Computed values

When Al2 O11 Ta6 (P-3m1, no. 164) (temperature: 300) is calculated with Boltzmann equation in r2SCAN, the mean κ_lat at T = 300 K obtained by solving the phonon Boltzmann equation with r2SCAN force constants is 24.74 W/m-K, the lowest principal lattice thermal conductivity at 300 K from the phonon Boltzmann equation with r2SCAN force constants is 17.90 W/m-K, the anisotropy factor κ_lat(max)/κ_lat(min) at T = 300 K from the BTE with the r2SCAN meta-GGA is 1.57, the average phonon linewidth-to-frequency ratio at 300 K from the Boltzmann transport equation with r2SCAN is 0.82 % and the fraction of the phonon thermal conductivity carried by interband tunneling at 300 K (r2SCAN BTE) is 0.86 %.

When K1 Sb1 Sn1 (P63mc, no. 186) (temperature: 300) is calculated with Boltzmann equation in r2SCAN, the mean κ_lat at T = 300 K obtained by solving the phonon Boltzmann equation with r2SCAN force constants is 2.23 W/m-K, the lowest principal lattice thermal conductivity at 300 K from the phonon Boltzmann equation with r2SCAN force constants is 1.38 W/m-K, the anisotropy factor κ_lat(max)/κ_lat(min) at T = 300 K from the BTE with the r2SCAN meta-GGA is 1.92, the average phonon linewidth-to-frequency ratio at 300 K from the Boltzmann transport equation with r2SCAN is 2.25 % and the fraction of the phonon thermal conductivity carried by interband tunneling at 300 K (r2SCAN BTE) is 2.75 %.